Computed values

r²SCAN predicts that intermetallic La2CuGa7 (P-4m2) has a formation enthalpy of -0.58 eV/atom.